Calculated properties

RuRh(11-20) slab [R-3m], t_film = 8.1 Å | r2SCAN (remark: doubtful: it includes the strain energy of another functional's geometry) | surface formation energy 2.83 J/m²
HfZrO4 (hafnium zirconate) [P-421m], (001) face, t_film = 6.4 Å | r2SCAN | surface formation energy 1.68 J/m²
Ni2MnGa(100) slab [I4/mmm], t_film = 7.5 Å | SevenNet-l3i5 (machine-learned potential) | surface formation energy 1.57 J/m²
Hf4CP4(100) slab [I4/mmm], t_film = 6.8 Å | PBE (remark: doubtful: it includes the strain energy of another functional's geometry) | surface formation energy 0.87 J/m²
LiVF4(110) slab [I41/a], t_film = 3.4 Å | PBEsol | surface formation energy 0.06 J/m²
HfO2 (hafnium(IV) oxide) [P42/nmc], (100) face, t_film = 14.1 Å | r2SCAN | surface formation energy 1.28 J/m²
CoTe (cobalt monotelluride) [P63/mmc], (11-20) face, t_film = 3.9 Å | PET-OMat-S (machine-learned potential) | surface formation energy 0.20 J/m²
α-CsCl [Pm-3m], (110) surface, 8.6 Å film | PBEsol | surface formation energy 0.17 J/m²
Bi2O2Se [I4/mmm], (101) surface, 7.3 Å film | PBE (remark: doubtful: it includes the strain energy of another functional's geometry) | surface formation energy 0.33 J/m²
TiSiC2 [P3m1], (11-20) surface, 4.8 Å film | WC (remark: doubtful: it includes the strain energy of another functional's geometry) | surface formation energy 2.38 J/m²
TiO2 (titanium(IV) oxide) [Pnma], (001) face, t_film = 13.5 Å | PBEsol | surface formation energy 0.80 J/m² [lab value: TiO2 (rutile, P42/mnm): mean surface energy = 2.2 J/m² (anhydrous surface)]
Ga2AlNP2(100) slab [Imm2], t_film = 7.2 Å | PBEsol | surface formation energy 0.93 J/m²
rock-salt NbC [Fm-3m], (110) surface, 11.0 Å film | PBE (remark: doubtful: it includes the strain energy of another functional's geometry) | surface formation energy 3.00 J/m² [lab value: NbC (Fm-3m): mean surface energy = 2.35 J/m²]
periclase (magnesium monoxide), (110) face, t_film = 8.9 Å | PBE (remark: doubtful: it includes the strain energy of another functional's geometry) | surface formation energy 2.16 J/m² [lab value: MgO (Fm-3m): mean surface energy = 1 J/m² (298 K, in vacuum or inert gas)]
AgCd(110) slab [Pm-3m], t_film = 11.7 Å | r2SCAN+D3(BJ) (remark: doubtful: it includes the strain energy of another functional's geometry) | surface formation energy 1.11 J/m²
In2NP(11-20) slab [P3m1], t_film = 3.9 Å | WC (remark: doubtful: it includes the strain energy of another functional's geometry) | surface formation energy 0.50 J/m²
MgCdTe2(11-20) slab [R3m], t_film = 4.6 Å | LDA (remark: doubtful: it includes the strain energy of another functional's geometry) | surface formation energy 0.39 J/m²
SnPb2SiCGe3(010) slab [Amm2], t_film = 20.7 Å | PBEsol | surface formation energy 0.81 J/m²
Zn5SSe4(100) slab [I-4m2], t_film = 4.0 Å | PBEsol | surface formation energy 0.35 J/m²
Al2O3 (aluminum(III) oxide) [P3121], (0001) face, t_film = 8.3 Å | LDA (remark: doubtful: it includes the strain energy of another functional's geometry) | surface formation energy 1.63 J/m² [lab value: Al2O3 (phase not stated): mean surface energy = 0.905 J/m² (face)]
InSb (indium monoantimonide) [Pmmn], (010) face, t_film = 11.7 Å | LDA | surface formation energy 0.45 J/m²
Si2CGe(100) slab [Pmn21], t_film = 8.1 Å | PBEsol | surface formation energy 0.83 J/m²
HP3-silicon(IV) sulfide(110) slab, t_film = 12.0 Å | PET-OMAD-S (machine-learned potential) | surface formation energy 0.67 J/m²
WMo(010) slab [Cmmm], t_film = 9.0 Å | PBE | surface formation energy 3.02 J/m²